First-principles data

Compound & Space group & Case & Theory & Remark & Net p spin on the atom (in its PAW sphere) [electrons] \\
\hline
monoclinic ZrO2 & P2_1/c & vacancy–scandium defect pair (VO–ScZr), charge 0, spin 1/2, on the O site with 3 Zr at a mean 2.09 Å, about C1 symmetry, nucleus: O with 4 Zr at 2.16 to 2.28 Å, 2.21 Å from the atom with the most spin & HSE06 & - & 0.005 \\
alpha-quartz SiO2 & P3_221 & zirconium–carbon defect pair (ZrSi–CO), charge +1, spin 1/2, about C1 symmetry, nucleus: O with 1 Si at 1.61 Å and 1 Zr at 1.93 Å, 2.8 Å from the atom with the most spin & HSE06 & a lower, rearranged state exists & 0.023 \\
wurtzite GaN & - & vacancy–indium defect pair (VGa–InGa), charge 0, spin 3/2, about Cs symmetry, nucleus: N with 3 Ga at 1.92 to 1.93 Å, 3.61 Å from the atom with the most spin, mean of 2 alike & HSE06 & - & 0.514 \\
ferroelectric orthorhombic HfO2 & - & vacancy–titanium defect pair (VO–TiHf), charge -1, spin 1/2, on the O site with 4 Hf at a mean 2.18 Å, about C1 symmetry, nucleus: O with 1 Ti at 1.99 Å and 2 Hf at 2.06 to 2.10 Å, 1.99 Å from the atom with the most spin & HSE06 & the electron may be partly the host's own & -0.011 \\